Compound; Theory; Remark; ω_max(Γ) [cm⁻¹]
linzhiite (FeSi2); PET-OMat-S (machine-learned potential); without LO-TO splitting; 533